Simulation summary

[optB88-vdW] cesium silver carbide CsAgC2 in P4/mmm, no. 123: formation energy = 0.24 eV per atom
[r²SCAN] Ag4 Cs1 K1 Rb2 S4 in C2/m, no. 12: formation energy = -0.79 eV per atom
[r²SCAN] W-Mn-Ru compound W2MnRu in Fm-3m, no. 225: formation energy = 0.30 eV per atom
[mBEEF] C1 N2 Ta2 Ti1 in P3m1, no. 156 (remark: doubtful: it includes the strain energy of another functional's geometry): formation energy = -0.91 eV per atom